First-principles data

Compound & Space group & Case & Theory & Remark & Result \\
\hline
amorphous indium gallium oxide with an atomic In:Ga ratio of 1:2 & - & O atom (neighbours Ga at 1.81 Å (which has 4 O), Ga at 1.83 Å (4 O), In at 2.21 Å (5 O)), sample 3, generated by quenching, no defect introduced, smeared by 1 eV, energy axis anchored to the peak position measured for ZnO & r2SCAN with half a core hole & not checked against measurements; a learned potential made the glass & O K-edge absorption cross section at the 1st of 3 peaks 1.31 Mb; O K-edge XAS peak cross-section (peak 2 of 3) 0.86 Mb; O K-edge XAS peak height (absolute cross section, 3rd of 3 peaks) 0.51 Mb \\
InAlP2 & P-4m2 & interstitial B & DFT (r2SCAN) & - & Bader charge on B for defect charge state q = +3 0.39 e; Bader charge on B for defect charge state q = +1 0.16 e; Bader charge on B for defect charge state q = 0 0.25 e; Bader charge on B for defect charge state q = -1 0.04 e; Bader charge on B for defect charge state q = -2 -0.73 e \\
La on Hf's site near the interface of monoclinic HfO2(001) on amorphous SiO2 & - & 0.9 Å into monoclinic HfO$_{2}$ from interface 2, site bonded to 7 O & hybrid DFT (HSE06) & one site in one model; this method missed its lab check & Fermi contact coupling of 17O at the atom carrying the most spin, charge state 0 -44.9 MHz \\
ferroelectric Pca2_1 HfO$_{2}$(001) film sandwiched between Mo(110) electrodes under short-circuit conditions & - & 8 cation planes thick, bcc Mo strained to fit the film, abrupt single-domain model, polarization counted from cubic fluorite, with 1 O added for each outermost cation at its top interface, polarized away from the top interface & RPBE on r2SCAN+rVV10 geometries & the same calculation in HSE06 missed its lab check & conduction-band offset from the electrode Fermi level (P away from the interface) 2.12 eV; electron barrier Φ$_{e}$ at the interface with positive bound polarization charge 2.15 eV; hole Schottky barrier height with polarization pointing away from the interface 2.43 eV; hole barrier height for polarization directed toward the interface 2.40 eV \\
HfO2 & Pca21 & vacancy of O next to interstitial H, charge -3, at a 3-fold site of O, C1 symmetry, local vibrational mode: the 2nd highest of 3 & RPBE at r2SCAN's lattice & the structure may be metastable in r2SCAN & harmonic frequency 1188 cm-1 \\
4L GaS (AbbA/BaaB/AccA/CaaC) & - & stacking listed bottom to top, anions in uppercase & rev-vdW-DF2 & not checked against measurements & difference in mean electrostatic potential at the atomic sites (layer 2 minus layer 1, counted from the bottom) 7.5 mV; difference in mean electrostatic potential at the atomic sites (layer 3 minus layer 2, counted from the bottom) -16.6 mV; difference in mean electrostatic potential at the atomic sites (layer 4 minus layer 3, counted from the bottom) -7.6 mV \\
Si–N bond cleavage by H3PO4 together with H3O⁺ in the silicon nitride cluster model Si(OH)3-NHSi(OH)3 in aqueous solution & - & 3 additional explicit water molecules, 1 M preassociated etchant, associative pathway & ωB97M-V/SMD//B3LYP-D4 & this method missed its lab check; ωB97M-V's Si-N barriers are far below those from measured etch rates & activation free energy at 25 °C (largest rise from the reactants or any earlier minimum) 52.0 kJ/mol; log10 of the per-bond transition state theory rate in s⁻¹ at 25 °C with 1 M preformed etchant complex 3.7 \\
amorphous 1:4:1 indium-gallium-zinc oxide & - & In atom (bonded to 5 O at 2.09 to 2.16 Å), defect-free quenched configuration #8 & HSE06 on r2SCAN geometries & such values missed their lab check, which had only other elements; a learned potential made the glass & C_Q (e²qQ/h) of ¹¹⁵In 128 MHz \\
initially clean Al(111) surface with Cl at a coverage of 1.2 × 10¹⁴ cm⁻² & - & recoil ejection of Cl from the surface, Cl recoil perpendicular to and away from the surface, outermost site, 1 Cl–Al surface bond, cell area 0.83 nm², 0 K & PBEsol on r2SCAN geometries & the same calculation in r2SCAN missed its lab check on differences between elements' cohesive energies & energy required to fully detach neutral Cl without re-optimisation of any atomic positions 3.74 eV \\
amorphous indium gallium oxide with an atomic In:Ga ratio of 1:5 & - & Ga atom (with a share of the trapped electrons; neighbours O at 1.89, 1.94 and 1.96 Å; nearest metal Ga at 2.55 Å; 1.41 Å from the defect) at an O vacancy (charge 0; the missing O was bonded to 3 Ga; nearest metals Ga at 1.4 Å, Ga at 1.7 Å, Ga at 2.8 Å, Ga at 3.1 Å and Ga at 3.3 Å) & LAK on r2SCAN geometries & such values missed their lab check; a learned potential made the glass; includes a lasting rearrangement of the glass; the sign means little, as η is near 1 & NQCC C_Q for Ga-71 20.1 MHz; EFG asymmetry parameter η 0.96 \\
gas-phase abstraction Sb(N(CH$_{3}$)$_{2}$)3 + NH$_{2}$ → Sb(CH$_{3}$NCH$_{2}$)(N(CH$_{3}$)$_{2}$)2 + NH$_{3}$ & - & - & r2SCAN-D4//ωB97X-D3(BJ) & the same calculation in ωB97M-V missed its lab check on activation energies & enthalpy of activation at 298 K (doublet pathway, from separated reactants) -15.2 kJ/mol \\
germanium & Fd$\bar{3}$m & iron impurity on a germanium site at a pure-edge Lomer dislocation, Burgers vector 1/2⟨110⟩, line along ⟨110⟩, glide plane (001), core structure: 5/7 ring, one defect per 16.1 Å of line & DFT (r2SCAN) & this method missed its lab check in Si; may be much too strong, as the cell's other dislocations add to the shear; the crystal between the cell's cores is strongly sheared & defect–dislocation binding energy for q = 0, positive for attraction 0.61 eV \\
a-InGaZnO$_{4}$ (6.9 OH/nm²) & - & Cl atom (in Cl2HHfO; bonded to Hf; accepting an H bond from O; one of 2 alike) of the adsorbed product of the step O-HfCl3* + H2O → O-HfCl2(OH)* + HCl (earlier: HfCl4 binds at O-H and loses Cl as HCl), at a coverage of 0.86/nm² & r2SCAN ΔSCF on r2SCAN+rVV10 geometries & its lab check passed, but had no case like this; one small patch, and a learned potential made the glass; the surface is metastable, as it has a lower form; the product may have lower forms & Cl 2p3/2 binding energy (referenced to the vacuum level of the adsorbate-free surface, calibrated to one measured line) 202.56 eV \\
gaseous AsCl2(OiPr) & - & name: dichloro(isopropoxy)arsine & r2SCAN-D4//ωB97X-D3(BJ) & not checked against measurements; the ion is at best metastable & first adiabatic ionization energy 9.48 eV \\
hexagonal lanthanum oxide & - & manganese on the lanthanum site (Mn$_{\mathrm{La}}$), charge +1, spin 3/2, about Cs symmetry, nucleus: O with 1 Mn at 1.83 Å and 3 La at 2.54 to 2.61 Å, 1.83 Å from the atom with the most spin & r2SCAN on HSE06 geometries & this charge is never the stable one; in a test radical the isotropic part was over 25% off the all-electron value & ¹⁷O Fermi contact term -12.6 MHz; anisotropic ¹⁷O hyperfine coupling constant b (A∥ = a + 2b) 3.99 MHz \\
rutile titanium dioxide & P4$_{2}$/mnm & cobalt on the titanium site (Co$_{\mathrm{Ti}}$), charge -1, S = 2, approximately D2h symmetry & PBEsol on HSE06 geometries & the ground state is unsure & total spin-up minus spin-down population of the Co atoms 2.85 electrons; total spin-up minus spin-down population of the O atoms 1.00 electrons; total spin-up minus spin-down population of the Ti atoms 0.15 electrons \\
amorphous 1:3:2 indium-gallium-zinc oxide & - & O atom (bonded to 3 Ga and 1 Zn; 2.67 Å from the defect) at interstitial H (charge +1; as a hydroxyl; nearest metals Ga at 2.3 Å, Ga at 2.4 Å, Zn at 2.5 Å, Zn at 2.9 Å and Ga at 3.1 Å) & HSE06 on r2SCAN geometries & such values missed their lab check; a learned potential made the glass; includes a lasting rearrangement of the glass & nuclear quadrupole coupling constant C_Q of ¹⁷O 2.67 MHz \\
the reaction CH3* → CH2* + H* on Si-terminated Mo5Si3(110) & - & - & RPBE//rev-vdW-DF2 & the barrier may be too low, as DFT didn't follow the whole path & activation barrier relative to the adsorbed reactant 0.92 eV \\
wurtzite-structure AlN containing 4.17 at.% beryllium and 4.17 at.% titanium relative to total cations & - & zero pressure, one Al$_{44}$Be$_{2}$Ti$_{2}$N$_{48}$ SQS & r2SCAN+rVV10 & not checked against measurements & lattice constant a 3.104 angstrom; c lattice parameter 4.955 angstrom \\
amorphous 1:1:4 indium-gallium-zinc oxide & - & In atom (bonded to 4 O at 2.03 to 2.10 Å), defect-free quenched configuration #5 & HSE06 on r2SCAN geometries & such values missed their lab check, which had only other elements; a learned potential made the glass & C_Q (e²qQ/h) of ¹¹⁵In -196 MHz \\
HfF$_{4}$($\bar{1}$11) & - & ligand transfer F* + Hacac → acac* + HF, which hands acac to a top Hf atom (originally bonded to 6 F), simulation cell with a 1.78 nm² cross-section parallel to the surface & RPBE//r2SCAN+rVV10 & not checked against measurements & pre-reaction adsorption energy, negative for a bound state -0.13 eV; reaction energy from the separated reactants to the separated products -0.02 eV; reaction energy to the adsorbed products, referenced to the separated reactants, excluding desorption 0.01 eV; ΔE$_{des}$ of the gaseous product -0.03 eV \\
gas-phase dissociation YCl2(NMe2) → YCl2 + NMe2 & - & - & ωB97M-V//ωB97X-D3(BJ) & not checked against measurements & 0 K bond dissociation energy 3.81 eV \\
amorphous 1:3:6 indium-gallium-zinc oxide & - & Ga atom (with a share of the trapped electrons; neighbours O at 1.85, 1.86 and 1.93 Å; nearest metal Ga at 2.37 Å; 2.02 Å from the defect) at an O vacancy (charge 0; the missing O was bonded to 2 Ga and 1 Zn; nearest metals Ga at 1.0 Å, Ga at 2.0 Å, Zn at 2.4 Å, Zn at 3.1 Å and Zn at 3.6 Å) & LAK ΔSCF on r2SCAN geometries & not checked against measurements; a learned potential made the glass & XPS chemical shift ΔE$_{b}$ of the Ga 2p level relative to its mean in the defect-free film -0.60 eV \\
3R-MoS2 & R3m & Rh on Mo's site & hybrid DFT (HSE06) & less sure for a partly filled d or f shell & ε(+/0) − E$_{v}$ 0.29 eV; E$_{c}$ − ε(+/0) 1.01 eV; ε(0/-) − E$_{v}$ 0.60 eV; E$_{c}$ − ε(0/-) 0.70 eV \\
amorphous LaAlO$_{3}$ network & - & one N2 molecule, at one cell's bottleneck, in a ring of 2 Al, 2 La and 4 O atoms, centred 1.66 Å from the nearest atom of the undisturbed glass, closest contact N to O 2.46 Å & transition-state theory on r2SCAN+rVV10 & not checked against measurements; a learned potential made the glass; bonds of the glass change; a lower path may be missing; uncertain by an order of magnitude or more; a real film may be far more permeable & log10 of that cell's dilute-gas permeability in mol/(m s Pa) at 25 °C -71.7; log10 of that cell's dilute-gas permeability in mol/(m s Pa) at 200 °C -50.9; log10 of that cell's dilute-gas permeability in mol/(m s Pa) at 400 °C -40.3 \\
initially clean Mo(100) surface with N at a coverage of 10.1 × 10¹⁴ cm⁻² & - & recoil ejection of N from the surface, 0.79 nm² slab at 0 K, outermost N launched along the outward normal, 5 bonds to substrate Mo & r2SCAN molecular dynamics & this method missed its lab check on differences between elements' cohesive energies; from the kinematics of one elastic head-on hit from behind, so not a sputtering threshold & min. He ion impact energy for threshold recoil 11.2 eV; min. Ne ion impact energy for threshold recoil 8.03 eV; min. Ar ion impact energy for threshold recoil 10.1 eV; min. Kr ion impact energy for threshold recoil 15.8 eV; min. Xe ion impact energy for threshold recoil 22.3 eV; electron energy E$_{e}$ required to produce the threshold recoil in a head-on elastic collision 47.4 keV \\
substitutional N on the O site near the interface of Al$_{2}$O$_{3}$ on Al$_{0.25}$Ga$_{0.75}$N(0001) & - & depth 0.7 Å in the amorphous Al$_{2}$O$_{3}$ from interface 1 (Ga-polar (0001) Al$_{0.25}$Ga$_{0.75}$N/a-Al$_{2}$O$_{3}$), site with 2 Al and 1 Ga neighbours & TASK & one site in one model; one charge is only metastable; the glass itself may hold the carrier; the same calculation in HSE06 missed its lab check & trap energy E$_{T}$ − E$_{V}$ for the +3/+2 transition, with respect to the Al$_{0.25}$Ga$_{0.75}$N valence band -0.38 eV; trap energy E$_{T}$ − E$_{V}$ for the +2/+1 transition, with respect to the Al$_{0.25}$Ga$_{0.75}$N valence band -0.03 eV \\
aqueous conversion of [Pb(C2H3O2)2(H2O)] (roughly square pyramidal, singlet, ligand bound by 4 carboxyl O) to [Pb(C2H3O2)2] (pyramidal, with the ion at the apex, singlet, ligand bound by 4 carboxyl O) & - & balanced by liquid water; ligand, in any protonation state: acetate & LC-ωPBE-D3(BJ)/SMD//B3LYP-D4 with no outer waters & not checked against measurements & ΔG⦵ at 25 °C -1.3 kJ/mol \\
Ru substituting for Ti at the coincidence interface of C54 TiSi$_{2}$(001) with two sheets of graphene & - & most stable site, one solute atom per 0.59 nm², matched at 1:4 surface cells, rotated by 0.1°, graphene strained by -2.8% and -3.4%, with a the shortest axis and c the longest & r2SCAN+rVV10 & an idealized interface, with no sites tried inside the graphene & shortest Ru–Si interatomic distance involving the solute 2.34 angstrom; shortest Ru–Ti interatomic distance involving the solute 3.01 angstrom; Q$_{Bader}$(Ru solute) -1.00 e; V$_{Voronoi}$ of the Ru solute 15.3 Å3 \\
the reaction CCN* → CN* + C* on Pt(111) & - & - & r2SCAN+rVV10//rev-vdW-DF2 & the same calculation in rev-vdW-DF2 missed its lab check & activation barrier relative to the adsorbed reactant 1.29 eV \\
initially unpassivated rhodium (111) surface with fluorine adsorbed to an areal density of 5.4 atoms/nm² & - & simulation cell with a 0.75 nm² cross-section parallel to the surface & r2SCAN+rVV10 & from a provisional projection; r2SCAN+rVV10's magnetism here may be an artefact & ⟨ICOHP⟩ of intact Rh–Rh back bonds, before modification, surface Rh sites taking up 1 added F -1.27 eV; average back-bond ICOHP to Rh after surface modification (unbroken bonds, surface Rh with 1 added F) -1.19 eV \\
c-boron phosphide & - & potassium on the boron site (K$_{\mathrm{B}}$) & hybrid DFT (HSE06) & - & K–P nearest-neighbour bond length for charge +1 2.38 angstrom; distance of the K atom from the lattice site, charge +1 0.90 angstrom; K–P nearest-neighbour bond length for charge -1 2.42 angstrom; distance of the K atom from the lattice site, charge -1 0.89 angstrom; K–P nearest-neighbour bond length for charge -2 2.48 angstrom; distance of the K atom from the lattice site, charge -2 0.88 angstrom \\